r2SCAN+rVV10 gives Cs2Al5F17 [Cmmm] a magnetic moment of 0.00 μB/atom.
HSE06 predicts that potassium yttrium sulfate [R32] has an atomic volume of 15.6 Å³/atom.